First-principles data

DFT (r2SCAN) predicts that Li4MnVAs3O12 [P1, #1] has a theoretical band gap of 0.42 eV. BEEF-vdW gives Ta12Os3Ir [I4/mmm, #139] a theoretical band gap of 0.00 eV. rev-vdW-DF2 predicts that TiSnPtSe6 [P312, #149] (external pressure of 6 GPa) has a theoretical band gap of 0.00 eV. PBEsol+SOC predicts that Mn2Zn2N [P4/mmm, #123] (in the Mn2Cu2N lattice) has a theoretical band gap of 0.00 eV. hybrid DFT (HSE06) gives CoIr2Ni3Si6 [P4mm, #99] a theoretical band gap of 0.00 eV. DFT (LDA) predicts that S [R-3m, #166] (external pressure of 1.5 GPa) has a theoretical band gap of 0.00 eV. Measurements on S (Fddd) at ambient pressure find a band gap of 2.6 eV (300 K). DFT-PBEsol gives CsAuS2O8 [P-1, #2] (in the RbAuS2O8 lattice) a theoretical band gap of 1.95 eV. evGW0@PBEsol gives W3MoO12 [I4mm] (+2% biaxial strain in the (110) plane) a theoretical band gap of 1.36 eV. HSE06+D3(BJ) predicts that Bi4STe5 [Cm] (+0.75% shear strain between [010] and [001]) has a theoretical band gap of 0.89 eV. r2SCAN+SOC predicts that TaZn [P4/nmm, #129] has a theoretical band gap of 0.00 eV. hybrid DFT (HSE06) gives HfNi4Hg [F-43m, #216] a theoretical band gap of 0.00 eV. r2SCAN+D3(BJ) gives AsS [P63/mmc, #194] a theoretical band gap of 0.00 eV. As measured, AsS (α-realgar, P21/c) has a band gap of 2.4 eV. Hartree-Fock gives Nb2S5 [Pnma, #62] a theoretical band gap of 7.45 eV. hybrid DFT (HSE06) predicts that Fe3CoPd2Ni6 [P4mm] (+1.5% biaxial strain in the (110) plane, other dimensions held) has a theoretical band gap of 0.00 eV. PBEsol+SOC predicts that NpPd3 [P63/mmc, #194] has a theoretical band gap of 0.00 eV. B3LYP gives Cd4ZnHgTe6 [P1, #1] a theoretical band gap of 1.54 eV. DFT (r2SCAN) gives Ca2PdGa3Al4 [P-4m2, #115] a theoretical band gap of 0.00 eV. HSEsol predicts that LiMgLa2Co2Si4 [C222, #21] has a theoretical band gap of 0.00 eV. r2SCAN+D4 gives Mg4ZnGa [P4/mmm] (+3% uniaxial strain along [100]) a theoretical band gap of 0.00 eV. r2SCAN0 gives cubic WO3 (+4.5% [110]/[001] shear strain) a theoretical band gap of 2.61 eV. Experimentally, unstrained WO3 (P21/c) has a band gap of 2.8 eV (approximate). PBE0-1/3 gives BaPd2S4 [P21/m, #11] (biaxially strained by +0.8% in the (001) plane) a theoretical band gap of 3.09 eV. r2SCAN+D3(BJ) predicts that In2Te3 [Cmc21, #36] has a theoretical band gap of 0.46 eV. Experimentally, In2Te3 (α, F-43m) has a band gap of 1.2 eV (0 K). MS-B86bl predicts that Cd3HfRh8 [P3m1] (on the lattice of Mg3HfRh8) has a theoretical band gap of 0.00 eV. DFT (r2SCAN) gives ScCo2Ga4 [I4/mmm] (at 8 GPa) a theoretical band gap of 0.00 eV. rev-vdW-DF2 predicts that ZrTaSn2S8 [P2/m, #10] (biaxially strained by -1.2% in the (100) plane) has a theoretical band gap of 0.00 eV. DFT-PBEsol predicts that Sc2ZrO [P63/mmc, #194] has a theoretical band gap of 0.00 eV. DFT-PBEsol gives Nb6Sn2As [P-62m, #189] (in the Hf6Sn2As lattice) a theoretical band gap of 0.00 eV. hybrid DFT (HSE06) gives SiSb4Te7 [P-3m1] a theoretical band gap of 0.46 eV. M06-SX gives ordered In1.5Al0.5O3 [Cmc21, #36] a theoretical band gap of 2.82 eV. DFT (r2SCAN) gives Fe2Co3 [P3m1] a theoretical band gap of 0.00 eV. r2SCANh gives Ba6SnO8 [Fm-3m, #225] a theoretical band gap of 2.61 eV. DFT (r2SCAN) gives Pb5HgS6 [C2/m, #12] a theoretical band gap of 0.65 eV.